Computed values

α-cristobalite SiO2(101) with 4.9 single silanols per nm², band of the O-H stretch of hydrogen-bonded OH bonded to Hf and Si (one mode per cell) at the reacting site before the step O-HfCl3* + H2Se → O-HfCl2(SeH)* + HCl (earlier: HfCl4 binds at O-H and loses Cl as HCl), 1.6 nm² cell by rev-vdW-DF2 (remark: such values missed their lab check in r2SCAN+rVV10) -> harmonic frequency ω 3392 1/cm